With transition-state theory with Eckart tunneling on CCSD(T)//ωB97X-D3(BJ), we obtain for the formation of CoH(SiH3)Cl2 from CoCl2 and SiH4 by gas-phase oxidative addition (remark: the same calculation in ωB97M-V missed its lab check on rates; a large T1 diagnostic; a lower saddle may exist; part of the path wasn't followed, so the barrier may be higher; needs a change of spin, so may be far slower; may be far slower at low pressure; a path in another spin may be far faster; its basis overbinds saddles with such heavy atoms, so the barrier is probably too low) a log10 of the rate constant in cm³ molecule⁻¹ s⁻¹ (100 °C, sextet path, high-pressure limit) of -62.5, a log10 of the rate constant in cm³ molecule⁻¹ s⁻¹ (200 °C, sextet path, high-pressure limit) of -51.6, a log10 of the rate constant in cm³ molecule⁻¹ s⁻¹ (300 °C, sextet path, high-pressure limit) of -44.5 and a log10 of the rate constant in cm³ molecule⁻¹ s⁻¹ (400 °C, sextet path, high-pressure limit) of -39.5.

With transition-state theory with Eckart tunneling on PBE0-D3(BJ)//ωB97X-D3(BJ), we obtain for the gas-phase silylation SiH2Cl2 + SiHCl3 → SiH2ClSiCl3 + HCl (remark: not checked against measurements) a log10 of the high-pressure-limit rate constant (cm³ molecule⁻¹ s⁻¹) at 100 °C of -46.8, a log10 of the high-pressure-limit rate constant (cm³ molecule⁻¹ s⁻¹) at 200 °C of -40.0, a log10 of the high-pressure-limit rate constant (cm³ molecule⁻¹ s⁻¹) at 300 °C of -35.5 and a log10 of the high-pressure-limit rate constant (cm³ molecule⁻¹ s⁻¹) at 400 °C of -32.3.